Computed values

YCu3Au2 [R3m] by DFT-r2SCAN -> bulk modulus 131 GPa
Al4CO4 [Cc] by DFT-r2SCAN -> bulk modulus 139 GPa
Ag2CuAsO4 [P1] by r2SCAN+rVV10 -> bulk modulus 82 GPa
Zr3C2Sb2 [R-3m] by DFT-r2SCAN -> bulk modulus 54 GPa
ordered Mg0.5Cd0.5SnAs2 [I-4] by r2SCAN+rVV10 -> bulk modulus 56 GPa
Ti3CuAu2 [P4/nmm] by DFT-r2SCAN -> bulk modulus 152 GPa
ZrV2N3 [Immm] by DFT-r2SCAN -> bulk modulus 245 GPa
CaCuSe4O10 [P-1] by r2SCAN+U+rVV10 -> bulk modulus 25 GPa
Ga3AsS3 [Pmn21] by r2SCAN+rVV10 -> bulk modulus 51 GPa
Ti2CuAl5 [P4/mmm] by DFT-r2SCAN -> bulk modulus 122 GPa
ordered BeTe0.25Se0.75 [Pmm2] by r2SCAN+rVV10 -> bulk modulus 75 GPa
TaNi13Pd2Al4 [P4/m] by DFT-r2SCAN -> bulk modulus 207 GPa